Calculated properties

4H-silicon carbide, Si-site Mo (MoSi), 4H polytype, charge +1, spin 1/2, on the quasi-cubic site of Si, about Cs symmetry, nucleus: Si with 4 C at 1.87 to 1.90 Å, 3.08 Å from the atom with the most spin, mean of 2 alike by DD-PBE0 on HSE06 geometries (remark: the isotropic part lacks core polarization) => isotropic ²⁹Si hyperfine coupling a -43.5 MHz, axial ²⁹Si hyperfine coupling b (A∥ = a + 2b) -2.70 MHz
diamond cubic silicon, Ag–H defect pair (Ag_Si–H_i), charge 0, spin 1, about C3v symmetry, nucleus: Si with 1 H at 1.49 Å and 3 Si at 2.33 Å, 4.29 Å from the atom with the most spin by PBEsol on HSE06 geometries (remark: not fully relaxed; the isotropic part lacks core polarization) => isotropic ²⁹Si hyperfine coupling a 1.17 MHz, axial ²⁹Si hyperfine coupling b (A∥ = a + 2b) 0.42 MHz